Compound, Space group, Case, Theory, Result
Th2N2S, P-3m1, -, r2SCAN+rVV10, "phonon thermal conductivity κph in the direction where it is highest, from the Boltzmann equation with r2SCAN at room temperature 23.32 W m-1 K-1"
orthorhombic NaSi2N3, Cmc2_1, -, DFT-r2SCAN, "phonon thermal conductivity κph in the direction where it is highest, from the Boltzmann equation with r2SCAN at room temperature 42.19 W m-1 K-1"
tetragonal CuCd2AlTe4, I-42m, -, r2SCAN+rVV10, "phonon thermal conductivity κph in the direction where it is highest, from the Boltzmann equation with r2SCAN at room temperature 4.55 W m-1 K-1"
zinc-blende cadmium telluride, F-43m, -, r2SCAN+rVV10, "phonon thermal conductivity κph in the direction where it is highest, from the Boltzmann equation with r2SCAN at room temperature 5.41 W m-1 K-1"
monoclinic Mg2Si2As3P, C2, -, DFT-r2SCAN, "phonon thermal conductivity κph in the direction where it is highest, from the Boltzmann equation with r2SCAN at room temperature 18.30 W m-1 K-1; r2SCAN gain in phonon thermal conductivity at room temperature with all elements monoisotopic 1.0 %"
trigonal Ca4Bi2O9, P-3c1, -, DFT-r2SCAN, "phonon thermal conductivity κph in the direction where it is highest, from the Boltzmann equation with r2SCAN at room temperature 6.07 W m-1 K-1"
SrLu2O4, Cmcm, -, DFT-r2SCAN, "phonon thermal conductivity κph in the direction where it is highest, from the Boltzmann equation with r2SCAN at room temperature 12.49 W m-1 K-1"
wurtzite aluminum nitride, -, -, DFT-r2SCAN, "phonon thermal conductivity κph in the direction where it is highest, from the Boltzmann equation with r2SCAN at room temperature 341.69 W m-1 K-1"
monoclinic Na2ZnSnO4, P2/m, -, DFT-r2SCAN, "phonon thermal conductivity κph in the direction where it is highest, from the Boltzmann equation with r2SCAN at room temperature 7.69 W m-1 K-1"
LiSiS2, P2/m, -, DFT-r2SCAN, "phonon thermal conductivity κph in the direction where it is highest, from the Boltzmann equation with r2SCAN at room temperature 4.29 W m-1 K-1"
orthorhombic ZrGeTe4, Cmc2_1, -, r2SCAN+rVV10, "phonon thermal conductivity κph in the direction where it is highest, from the Boltzmann equation with r2SCAN at room temperature 7.41 W m-1 K-1"
rhombohedral lutetium carbodiimide, R-3c, -, DFT-r2SCAN, "phonon thermal conductivity κph in the direction where it is highest, from the Boltzmann equation with r2SCAN at room temperature 4.68 W m-1 K-1"
pyrite-type magnesium peroxide, -, -, DFT-r2SCAN, "phonon thermal conductivity κph in the direction where it is highest, from the Boltzmann equation with r2SCAN at room temperature 39.42 W m-1 K-1"
tetragonal Cu3Ga3SiSe8, P-4, -, DFT-r2SCAN, "phonon thermal conductivity κph in the direction where it is highest, from the Boltzmann equation with r2SCAN at room temperature 6.23 W m-1 K-1"
tetragonal MgHgSe2, I-42d, "temperature: 300, grain: 20", DFT-r2SCAN, "phonon thermal conductivity κph in the direction where it is highest, from the Boltzmann equation with r2SCAN at room temperature 0.78 W m-1 K-1; direction-averaged phonon thermal conductivity of the isotopically pure crystal at room temperature from the Boltzmann transport equation with r2SCAN 0.72 W m-1 K-1; relative weight of four-phonon processes in the scattering of heat-conducting phonons at room temperature (r2SCAN Boltzmann transport) 36.8 %; mean free path above which phonons carry half of the heat at room temperature (Boltzmann transport, r²SCAN) 16.0 nm; κph,a (300 K, r2SCAN BTE) 0.67 W m-1 K-1; κph(300 K) parallel to b from the Peierls–Boltzmann equation at the r²SCAN level 0.67 W m-1 K-1"
Lu2Sn2O7, Fd-3m, -, DFT-r2SCAN, "phonon thermal conductivity κph in the direction where it is highest, from the Boltzmann equation with r2SCAN at room temperature 2.41 W m-1 K-1"